In-Ga-Zn oxide (amorphous, 5:1:3 metal atomic ratio), In atom (bonded to 5 O at 2.02 to 2.20 Å), pristine structure from quench run 3; LAK on r²SCAN geometries (remark: such values missed their lab check, which had only other elements; a learned potential made the glass); indium-115 quadrupolar coupling C_Q -171 MHz
the reaction CH3CH(CH2)NC(CH3)O* → CH3CH(CH)NC(CH3)O* + H* on Co(0001); RPBE//rev-vdW-DF2; reaction barrier measured from the adsorbed reactant 0.51 eV
stepped Cu(100) with a single Cu adatom and a close-packed step having Ti at every second edge position; r²SCAN+rVV10 (remark: this method missed its lab check on metal adatoms; the added element's arrangement is assumed); ΔE_ads at the bottom of the step, from the free atom (negative for exothermic adsorption) -4.032 eV
gaseous Rh(hfac)(CO)2, name: dicarbonyl(hexafluoroacetylacetonato)rhodium; ωB97M-V//ωB97X-D3(BJ) (remark: not checked against measurements); vertical ionization potential 9.03 eV; AIE 8.70 eV; vertical EA 1.28 eV; electron affinity E(optimized neutral) − E(optimized anion) 1.74 eV; anion VDE 2.10 eV